Calculated properties

crystal	space group	case	functional	DFT-LDA bandgap Eg [eV]
KBSe2	Fddd	compare: mixture	DFT-LDA	1.80